First-principles data

YMnRuP2 (No. 119) | r²SCAN | density of states within about 0.4 eV of the Fermi level 0.553 states/eV per atom | highest zone-centre vibration of the computed cell 454.6 cm⁻¹
Sc2FePd (No. 123) | HSE06 | density of states within about 0.4 eV of the Fermi level 0.202 states/eV per atom | highest zone-centre vibration of the computed cell 337.4 cm⁻¹
BaSrAu (No. 10) | PBEsol | density of states within about 0.4 eV of the Fermi level 0.813 states/eV per atom | highest zone-centre vibration of the computed cell 109.6 cm⁻¹
HfTaSeTe3 (No. 1) | HSE06+D3(BJ) | density of states within about 0.4 eV of the Fermi level 0.383 states/eV per atom
Cu3Al (No. 123) | HSE12s | density of states within about 0.4 eV of the Fermi level 0.217 states/eV per atom
FeIr5 (No. 65), +1.2% uniaxial strain along [100] | r²SCAN | density of states within about 0.4 eV of the Fermi level 0.901 states/eV per atom | highest zone-centre vibration of the computed cell 218.0 cm⁻¹ | largest spin moment on one atom 3.251 μB | energy relative to the unstrained cell 2.244 meV/atom | uniaxial stress, positive in tension 4.374 GPa
Ti2NiAl8 (No. 123) | PBEsol | density of states within about 0.4 eV of the Fermi level 0.492 states/eV per atom | shear modulus (Hill average) 68.35 GPa | Young's modulus (Hill average) 171.2 GPa | elastic constant C11 212.6 GPa | elastic constant C12 50.18 GPa | elastic constant C13 80.70 GPa
LaNb2Ir2 (No. 69) | r²SCAN | density of states within about 0.4 eV of the Fermi level 0.620 states/eV per atom | highest zone-centre vibration of the computed cell 281.5 cm⁻¹
Hf2Zr3NbN6 (No. 187) | LDA | density of states within about 0.4 eV of the Fermi level 0.300 states/eV per atom
L11 CuNi | PBEsol (remark: doubtful) | density of states within about 0.4 eV of the Fermi level 1.162 states/eV per atom | spin polarisation near the Fermi level -16.84 % | largest spin moment on one atom 0.189 μB
PtNi4 (No. 87) | AM05 | density of states within about 0.4 eV of the Fermi level 1.524 states/eV per atom | spin polarisation near the Fermi level -57.41 % | largest spin moment on one atom 0.659 μB
ordered MgAl2.5In0.5 (No. 21) | HSE12 | density of states within about 0.4 eV of the Fermi level 0.319 states/eV per atom | highest zone-centre vibration of the computed cell 287.6 cm⁻¹ | energy of mixing from MgIn3 and MgAl3 in the I4/mmm structure 37.23 meV/atom
CrAu5 (No. 65), -0.75% biaxial strain in the (001) plane | LDA | density of states within about 0.4 eV of the Fermi level 0.460 states/eV per atom | largest spin moment on one atom 3.561 μB
Pt5Au4 (No. 139) | SCAN | density of states within about 0.4 eV of the Fermi level 0.849 states/eV per atom
NiPd3In4 (No. 229) | HSE06 | density of states within about 0.4 eV of the Fermi level 0.325 states/eV per atom
Cu3In2FeS6 (No. 5) | LDA (remark: not the ground state) | density of states within about 0.4 eV of the Fermi level 0.397 states/eV per atom | spin polarisation near the Fermi level -11.03 % | largest spin moment on one atom 3.011 μB
ordered SrMnSn0.25Ge0.75 (No. 107) | r²SCAN (remark: not the ground state) | density of states within about 0.4 eV of the Fermi level 0.407 states/eV per atom | spin polarisation near the Fermi level -15.90 % | largest spin moment on one atom 4.260 μB
Ti2SeO (P-62m) | BEEF-vdW | density of states within about 0.4 eV of the Fermi level 0.338 states/eV per atom
VMoSiGe3 (No. 8) | MS-PBEl | density of states within about 0.4 eV of the Fermi level 0.361 states/eV per atom
TiSe2 (No. 60) | rev-vdW-DF2 (remark: doubtful) | density of states within about 0.4 eV of the Fermi level 0.429 states/eV per atom
V4Cr3Fe (No. 5) | LDA | density of states within about 0.4 eV of the Fermi level 0.782 states/eV per atom
LaY3GePTe2 (No. 6) | PBEsol | density of states within about 0.4 eV of the Fermi level 0.292 states/eV per atom | highest zone-centre vibration of the computed cell 270.9 cm⁻¹ | energy of mixing from La4GePTe2 and Y4GePTe2 in the P2/m structure 5.099 meV/atom
LiLuZn (No. 189) | r²SCAN+SOC | density of states within about 0.4 eV of the Fermi level 0.725 states/eV per atom
ScMnPb (No. 194) | HSE06 | density of states within about 0.4 eV of the Fermi level 0.620 states/eV per atom | spin polarisation near the Fermi level -39.85 % | largest spin moment on one atom 4.494 μB